Calculated properties

α-cristobalite SiO2(101) with 4.9 single silanols per nm², band of the O-H stretch of weakly hydrogen-bonded OH bonded to Si (the higher in wavenumber of 2 such; 2 modes per cell) at the reacting site before the step O-SiMe3* + HfCl4 → O-HfCl3* + SiMe3Cl (earlier: SiMe3(NMe2) binds at O-H and loses NMe2 as HNMe2), 1.6 nm² cell
functional: DFT-PBEsol
bond length averaged over the stretching bonds: 0.980 Å